{"compound": "tetragonal AuNb2Ta3", "space_group": "P4/mmm", "method": "r2SCAN meta-GGA", "DOS at E_F [per eV per atom]": 0.83}
{"compound": "cubic InAu4Sr", "space_group": "F-43m", "method": "r2SCAN meta-GGA", "DOS at E_F [per eV per atom]": 0.56}
{"compound": "orthorhombic Al3Zn2Hf3", "space_group": "Cmcm", "method": "r2SCAN meta-GGA", "DOS at E_F [per eV per atom]": 0.36}
{"compound": "hexagonal SnNi2Mg", "space_group": "P63/mmc", "method": "r2SCAN meta-GGA", "DOS at E_F [per eV per atom]": 0.58}